| compound | case | theory | remark | Et − Ev (0/-1), 4H-SiC [eV] | 0/-1 charge-transition level with respect to the 4H-SiC CBM, positive below it [eV] | Et − Ev (0/-1), a-SiO2 [eV] | thermodynamic transition level (0/-1), energy below the conduction band minimum of amorphous SiO2 [eV] |
|---|---|---|---|---|---|---|---|
| C atom in an interstitial position near the boundary between nitrided SiO2 and 4H-SiC polar faces | 1.2 Å into the amorphous SiO2 from interface 1, the Si face, (0001), of 4H-SiC against nitrided SiO2, bonded to 1 C + 1 H at charge +2, bonded to 1 C + 1 H + 2 Si at charge -2 | DFT-HSE06 | one site in one model; one charge is only metastable; the defect moves or rebonds away from this site; this method missed its lab check | 3.16 | -0.02 | 5.71 | 1.76 |